DFT results

| Compound | Space group | Case | Functional | Result |
|---|---|---|---|---|
| In2Ni9La(100) slab | P4/mbm, no. 127 | film thickness 4.1 Å | DFT-r2SCAN | electronic density of states near the Fermi level (within about 0.2 eV) 0.878 states/eV per atom; spin polarization ratio near the Fermi energy -58.06 %; max. atomic spin moment ms 0.630 Bohr magnetons |
| SrMgPt2Si2 | P-3m1 | - | DFT-HSE06 | electronic density of states near the Fermi level (within about 0.2 eV) 0.303 states/eV per atom |
| ordered InAs0.6Sb0.4(100) slab | C2/m, no. 12 | film thickness 9.3 Å | DFT-HSE06 | electronic density of states near the Fermi level (within about 0.2 eV) 0.392 states/eV per atom |
| Ba2Fe2OSe2F2 | I4/mmm | (100) surface, 8.2 Å film | DFT-HSE06 | electronic density of states near the Fermi level (within about 0.2 eV) 0.101 states/eV per atom; spin polarization ratio near the Fermi energy 43.24 %; max. atomic spin moment ms 3.412 Bohr magnetons |